DFT (PBEsol) gives the complex formed by a Sc vacancy and the C interstitial (V_Sc–Cᵢ) in ScSi (Cmcm) (remark: not checked against measurements; only metastable, as the same atoms are lower as a pair) a formation energy relative to that of C's most stable site (extreme Sc-rich limit, where a native defect costs no energy) of 6.22 eV, a formation energy relative to that of C's most stable site (extreme Si-rich limit, where a native defect costs no energy) of 1.43 eV and a formation energy relative to that of C's most stable site (chemical potentials midway between their two extremes) of 3.14 eV.

DFT (PBEsol) gives the reconfigured defect derived from C substituting for Al in Al₄Ca (I4/mmm) (initially on the 4d Al site) (remark: not checked against measurements; a host atom left its site as it relaxed; may depend on the cell's size) a formation energy relative to that of C's most stable site (extreme Al-rich limit, where a native defect costs no energy) of 0.73 eV, a formation energy relative to that of C's most stable site (extreme Ca-rich limit, where a native defect costs no energy) of 0.45 eV and a formation energy relative to that of C's most stable site (chemical potentials midway between their two extremes) of 0.45 eV.

RPBE predicts that the reconfigured defect derived from C substituting for Al in Al₆Re (Cmcm) (starting from the Al site at Wyckoff position 8e) (remark: not checked against measurements; a host atom left its site as it relaxed) has a formation energy relative to that of C's most stable site (extreme Al-rich limit, where a native defect costs no energy) of 2.24 eV, a formation energy relative to that of C's most stable site (extreme Re-rich limit, where a native defect costs no energy) of 0.89 eV and a formation energy relative to that of C's most stable site (chemical potentials midway between their two extremes) of 1.10 eV.